First-principles data

Formula & Space group & Case & Functional & Remark & Result \\
\hline
O vacancy with added F near the amorphous HfO$_{2}$/amorphous SiO$_{2}$ interface & - & 2.0 Å into the a-HfO$_{2}$ from interface 1 & r2SCAN & one site in one model; shallow levels aren't counted & most stable charge state over the full E$_{F}$ range of the a-HfO$_{2}$ bandgap 1 e \\
the reaction Si2H6* → 2 SiH3* on Mo(110) precovered with 2.3 (Cp) per nm² & - & 1.75 nm² cell & r2SCAN+rVV10//rev-vdW-DF2 & the same calculation in rev-vdW-DF2 missed its lab check on clean surfaces' barriers; an adsorbed state may be short-lived; it may split as it lands; the path may rise further; only an estimate, as no saddle converged; the top lies below the separated reactants or products & energy barrier for the surface reaction from the adsorbed initial state -0.07 eV \\
bare Ni(111) & - & ordered monolayer of the thiol C18H38S (R-SH → RS* + ½ H2, R = octadecyl), 5.5 molecules per nm², 2 per cell & rev-vdW-DF2 & this kind of calculation missed its lab check; such tilts were far too large & average inclination of the tails to the substrate normal 21 ° \\
bare zinc-blende ZnS(110) & - & Cl atom (bonded to 3 Zn of the surface) of reacted SiCl4 (split into Cl3Si (on S and Zn) and Cl (on Zn)), surface coverage 0.82 nm⁻² & r2SCAN ΔSCF on r2SCAN+rVV10 geometries & its lab check passed, but had no case like this; other products may be lower & BE(Cl 2p3/2) relative to E$_{vac}$ of the surface prior to adsorption (single-line experimental calibration) 204.71 eV \\
amorphous SiO$_{2}$ with 4.1 OH/nm² & - & band of the Si-O stretch of OH bonded to Si (mixed with the bend of OH bonded to Si; motion of the slab's own bonds; the highest in wavenumber of 3 such; one mode per cell) at the reacting site before the step O-H* + O-SiMe2(NMe2)* → (O)2SiMe2* + HNMe2 (earlier: SiMe2(NMe2)2 binds at O-H and loses NMe2 as HNMe2), supercell cross-section 1.5 nm² & PBEsol & not checked against measurements; one small patch, and a learned potential made the glass & surface-normal component of the infrared intensity per cell 0.1 km/mol \\
a single Sb adatom on bare MgO(100) & - & unreacted with the surface & rev-vdW-DF2 & the same calculation in r2SCAN+rVV10 missed its lab check & energy required to remove the adatom from the surface to vacuum as a free atom 0.70 eV \\
TiSi2 & Fddd & randomly placed Ni atoms on Ti sites, 2.9 per 100 lattice sites, or 9% of the Ti sites & PBEsol & - & theoretical density 4.26 g/cm3; volume dilatation referred to a perfect lattice of as many sites (uncertain by no less than 0.5 percentage points) -0.9 % \\
iron adatom on rhodium (111) & - & - & PBEsol & the same calculation in r2SCAN+rVV10 missed its lab check on barriers & E$_{d}$ (hopping, easiest direction) 0.207 eV \\
reaction AlH* → Al* + H* on Al/Cu-terminated θ-CuAl2(101) & - & - & harmonic transition-state theory on rev-vdW-DF2 & this method missed its lab check on barriers & log₁₀ of the forward rate constant k$_{f}$ (s⁻¹) at 200 °C 10.0; log₁₀ of the forward rate constant k$_{f}$ (s⁻¹) at 300 °C 10.5; log₁₀ of the forward rate constant k$_{f}$ (s⁻¹) at 400 °C 10.8; log10 k$_{b}$ (s⁻¹ per site, unit coverages) at 300 °C 8.5 \\
phosphorus adatom on gold (111) & - & - & r2SCAN+rVV10 & this method missed its lab check on barriers & E$_{d}$ (hopping, easiest direction) 0.402 eV \\
the reaction Ti(cyclo[CCHCHCHCHCH])* → Ti* + cyclo[CCHCHCHCHCH]* on Si/Ti-terminated Ti5Si3(0001) & - & - & harmonic transition-state theory on r2SCAN+rVV10//rev-vdW-DF2 & the same calculation in rev-vdW-DF2 missed its lab check on barriers; run without spin, with rev-vdW-DF2's change with spin added; the program warned about an electronic state; no saddle, and the path may rise further & log₁₀ of the forward rate constant k$_{f}$ (s⁻¹) at 200 °C 2.1; log₁₀ of the forward rate constant k$_{f}$ (s⁻¹) at 300 °C 4.1; log₁₀ of the forward rate constant k$_{f}$ (s⁻¹) at 400 °C 5.5; log10 k$_{b}$ (s⁻¹ per site, unit coverages) at 300 °C 7.7 \\
reaction Ru(C6H6)(chd)* → Ru(cyclo[CH2CHCHCHCHCH])(C6H6)* + H* on Ru(10-11) & - & chd: 1,3-cyclohexadiene & harmonic transition-state theory on RPBE//rev-vdW-DF2 & - & log₁₀ of the forward rate constant k$_{f}$ (s⁻¹) at 200 °C 3.8; log₁₀ of the forward rate constant k$_{f}$ (s⁻¹) at 300 °C 5.4; log₁₀ of the forward rate constant k$_{f}$ (s⁻¹) at 400 °C 6.6; log10 of the reaction probability per incident gas molecule at 300 °C -11.6 \\
bare rutile TiO2(110) & - & Mo atom (in F4Mo; bonded to 4 F, and to 2 O of the surface) of reacted MoF6 (split into F4MoO (with O from the slab, on O and Ti) and 2 × F (on Ti)), coverage 0.87 per nm² & HSE06 ΔSCF on r2SCAN+rVV10 geometries & not checked against measurements; other products may be lower; less sure, as electrons probably drifted into a level that the hole pulls down; less sure for a transition metal in a compound & ΔE$_{B}$(Mo 3d5/2) relative to Mo bound to 6 F in MoF$_{6}$(g) -4.87 eV \\
antiferrodistortive SrTiO$_{3}$ & - & Cu-for-Ti substitution, total magnetization (μB): 1 for q = +2, 0 for q = +1 & HSE06 + one-dimensional multiphonon theory & a lower electronic state was found; depends on the cell's size; may include a distortion of the host itself; other routes probably dominate; such values missed their lab check badly, and real capture can be far faster & hole capture cross section by direct multiphonon emission at 300 K for the defect in charge state +1 3.2e-18 cm²; hole capture cross section by direct multiphonon emission at 150 K for the defect in charge state +1 7.9e-19 cm²; hole capture cross section by direct multiphonon emission at 450 K for the defect in charge state +1 7.1e-18 cm²; direct multiphonon hole capture coefficient at 300 K for the defect in charge state +1 2.1e-11 cm³/s; E$_{a}$ of the hole-capture cross-section σ$_{p}$(T) around 300 K (initial charge state q = +1) 0.05 eV \\
cubic RuSi & Pm$\bar{3}$m & Re-for-Si substitution & r2SCAN & - & partial charge on rhenium from Bader analysis 0.37 e; local magnetic moment on Re 1.42 μ_B; Ω$_{rel}$ 6.3 Å^3; nearest Re–Ru separation 2.58 Å; nearest Re–Si separation 2.91 Å \\
amorphous InGaZnO$_{4}$ with 6.9 OH/nm² & - & band of the Ga-O stretch of O bonded to Ga and Mo (mixed with the Mo-O stretch of O bonded to Ga and Mo; one mode per cell) at the reacting site after the step O-MoO2Cl* + H2O → O-MoO2(OH)* + HCl (earlier: MoO2Cl2 binds at O-H and loses Cl as HCl), supercell cross-section 1.2 nm² & PBEsol & not checked against measurements; one small patch, and a learned potential made the glass; the product may have lower forms & surface-normal component of the infrared intensity per cell 19 km/mol \\
amorphous ternary oxide containing indium and gallium in a mole ratio of 3 to 1 & - & O atom (bonded to 3 In at 2.05 to 2.13 Å), pristine, quenched model 6 & r2SCAN with semicore states & such values missed their lab check; a learned potential made the glass & electric quadrupole coupling constant C_Q of the O-17 nucleus 4.74 MHz \\
amorphous Ga-Zn oxide (Ga:Zn = 1:5) & - & O atom (neighbours Zn at 1.92 Å (which has 4 O), Zn at 1.95 Å (4 O), Zn at 2.05 Å (3 O), Zn at 2.05 Å (4 O); 3.59 Å from the defect) at an O vacancy holding one H (charge -1; as H on metal; the missing O was bonded to 4 Zn; nearest metals Zn at 1.9 Å, Zn at 2.0 Å, Zn at 2.1 Å, Zn at 2.2 Å and Zn at 3.4 Å) & HSE06 on r2SCAN geometries & such values missed their lab check; a learned potential made the glass; it may ionize in a larger cell; metals trap two of the electrons, and in HSE06 such forms are almost never as stable as charge +1 & electric quadrupole coupling constant C_Q of the O-17 nucleus -2.78 MHz; η$_{Q}$ 0.61 \\
beta-Si$_{3}$N$_{4}$ & - & Bi-for-Si substitution, charge -2, spin 1/2, about Cs symmetry, nucleus: Bi with 4 N at 2.17 to 2.55 Å, part of the defect and with the most spin & HSE06 & the isotropic part lacks core polarization & ²⁰⁹Bi hyperfine tensor eigenvalue smallest in magnitude -188 MHz; ²⁰⁹Bi A$_{yy}$ (principal hyperfine value intermediate in magnitude) -2207 MHz; ²⁰⁹Bi hyperfine coupling, principal component largest in absolute value -2260 MHz \\
Cr segregant at the N-terminated Cu(111)/WC-type TaN(0001) coincidence interface & - & one impurity atom per 0.66 nm², near-coincidence match of 4:3 surface cells, in-plane rotation 30°, misfit accommodated by straining TaN -0.6% and -0.6% & r2SCAN & this method missed its lab check; an idealized interface, with no sites tried inside the TaN; the two sides sheared, so it depends on the coverage; the fracture surfaces are metastable & Rice-Wang ΔW$_{sep}$ per solute, solute retained on the cleaved Cu surface (< 0 embrittling) 1.31 eV; change in the Griffith work of interfacial separation due to the solute (solute on the Cu fracture surface) 0.32 J m-2 \\
monoclinic P21/c Hf$_{0.5}$Zr$_{0.5}$O$_{2}$ co-doped with Y (6.25%) and Ta (6.25%) on the cation sublattice & - & epitaxially strained to the (001) plane of the polar phase at +2% biaxial strain, in its own lowest-energy orientation, single Hf$_{14}$Zr$_{14}$Y$_{2}$Ta$_{2}$O$_{64}$ SQS & HSE06 on r2SCAN+rVV10 geometries & not checked against measurements & relative energy (polar Pca2_1 film = 0) -90.6 meV per formula unit \\
the aqueous cleavage of the Hf-O bond of Hf(OH)3-OAl(OH)2(H2O) (a cluster model of doped or mixed HfO2) by water & - & 3 further explicit waters, in pure water, hydrolysis & LC-ωPBE-D3(BJ)/SMD//B3LYP-D4 & this method missed its lab check; the change with temperature is unreliable; the metal has fewer neighbors than in many solids, so may react far more easily than its film; the metal may hold too few waters; ωB97M-V's barriers on metals are below measured ones; forms with a further bridge, which can be much lower, were left out & lg(k/s⁻¹) per bond from Eyring theory in pure H2O at 80 °C 3.9; lg(k/s⁻¹) per bond from Eyring theory in pure H2O at 160 °C 5.2 \\
Ga at the Si site near the Si$_{3}$N$_{4}$-on-GaN polar-face interfaces & - & 2.8 Å into the amorphous Si3N4 from interface 2, the N face, (000-1), of GaN against Si3N4, at a site bonded to 4 N & HSE06 & one site in one model; the glass itself may hold the carrier; this method missed its lab check & vertical trap level above E$_{V}$ of GaN, charge state 0 → -1 1.79 eV; Franck-Condon relaxation energy in charge state -1 after the vertical transition from 0 0.92 eV; mass-weighted distortion ΔQ (0/-1) 2.0 amu^½ Å \\
amorphous CaMgSi2O6 & - & reaction Ca-O + H2 → Ca-H + H-O of one molecule with one Ca-O bond, mean over 3 typical bonds & r2SCAN on r2SCAN+rVV10 geometries & the same calculation in r2SCAN+rVV10 missed its lab check on reaction energies; a learned potential made the glass; the search is unsure in glasses with a metal; many such bonds gave no path; at some sites the attacked bond doesn't fully break; at some sites it includes a lasting rearrangement of the glass & reaction energy ΔE referenced to the isolated molecule and the bare glass, negative if favorable 2.29 eV \\
lanthanum-doped wurtzite Zn$_{0.67}$Mg$_{0.33}$O (4.17% of the cation sites) with 2.08% compensating cation vacancies & - & stress-free, one Zn$_{29}$Mg$_{16}$La$_{2}$O$_{48}$ SQS, homogeneous ferroelectric reversal along the path through the layered-hexagonal nonpolar reference & r2SCAN+rVV10 & this method missed its lab check; real films switch at far lower fields & forward intrinsic coercive field (maximum-slope estimate from the switching path) 9.3 MV/cm; intrinsic switching field from the maximum slope of the energy path, backward 9.8 MV/cm \\
bare Ta(110) surface & - & Si atom (in C6H18N3Si; bonded to 3 N, and to Ta of the surface) of reacted SiH(NMe2)3 (split into C6H18N3Si (on Ta) and H (on Ta)), surface coverage 0.81 nm⁻² & PBEsol ΔSCF on r2SCAN+rVV10 geometries & not checked against measurements; other products may be lower & core-level Si 2p3/2 binding-energy shift (relative to Si bonded to H and 3 N in gaseous SiH(NMe2)3, after adding the adsorbate-free surface's work function) -0.52 eV \\
gaseous RuCl3I & - & - & PW6B95-D3(BJ)//ωB97X-D3(BJ) & a ground state's spin is unsure & relative energy of the triplet state (singlet taken as zero) 20.1 kJ/mol; energy of the quintet relative to the singlet 24.9 kJ/mol \\
hexagonal MoP & P$\bar{6}$m2 & freestanding 1.12-nm-thick (10$\bar{1}$0)-oriented thin film, 8-atomic-layer slab with inequivalent surfaces, ordered O overlayer adsorbed on the P-terminated top at a coverage of 9.7 atoms nm⁻², current in the [1$\bar{2}$10] direction at 300 K & RPBE on rescaled r2SCAN geometries & not checked against measurements & ballistic conductance divided by width (G$_{b}$/W) 7.11 G₀/nm; ballistic Landauer conductance per cross-sectional area G/A 0.488 ×10¹⁵ S/m²; conductance per unit cross section relative to bulk in the ballistic limit 0.808; ratio of electrical conductivity to that of the bulk for a common constant relaxation time 0.597; fraction of the adsorbate-free film's ballistic conductance along the same lattice direction 0.871 \\
bare TiN(100) modified by 3:1 Cl-for-N replacement (2.8/nm²) & - & recoil ejection of TiCl4 from the surface, 8.415 eV outward normal kick, whole TiCl$_{4}$ moiety with shared ligands, anchored by 1 Ti-N and 4 Cl-Ti bonds, Ti 0.48 Å below the highest atom, 0.71 nm² cell, 0 K, 1 trajectory & r2SCAN molecular dynamics & - & normal translational energy of TiCl$_{4}$ at t = 19.22 fs 6.28 eV; normal translational energy of TiCl$_{4}$ at t = 41.68 fs 4.10 eV; normal translational energy of TiCl$_{4}$ at t = 66.94 fs 2.71 eV; normal translational energy of TiCl$_{4}$ at t = 100.62 fs 1.78 eV; normal translational energy of TiCl$_{4}$ at t = 139.92 fs 1.49 eV \\
bare α-Al2O3(0001) & - & Ti atom (bonded to 4 I, and to 3 O of the surface) of intact adsorbed TiI4, coverage 0.73 per nm² & PBEsol ΔSCF on r2SCAN+rVV10 geometries & its lab check passed, but had no case like this; partly dissociated, with a bond stretched by over 18%; its calibration, in a metal, may not carry over; at best metastable, as a reacted form is lower; less sure, as electrons probably drifted into a level that the hole pulls down; less sure for a transition metal in a compound & BE(Ti 2p3/2) relative to E$_{vac}$ of the surface prior to adsorption (single-line experimental calibration) 462.09 eV \\
hexagonal CdS & P6$_{3}$mc & wurtzite, uniaxial tension along [2$\bar{1}$$\bar{1}$0], all other stress components relaxed & r2SCAN & - & transverse strain along [0001] at 20% tensile strain -6.5 %; transverse strain along [0001] at 20.6% tensile strain -6.7 %; transverse strain along [0001] at 21.2% tensile strain -6.9 % \\
oxygen vacancy (V_O) in the vicinity of the GeO$_{2}$/Ge(111) interface & - & 3.6 Å inside amorphous GeO$_{2}$ from interface 1, site with 2 bonds to Ge, E$_{F}$ set at E$_{V}$ of Ge, exchange with O$_{2}$ molecules & r2SCAN & one site in one model; not checked against measurements & formation energy (q = 0) 3.19 eV; formation energy (q = -1) 4.37 eV; formation energy (q = -2) 5.23 eV \\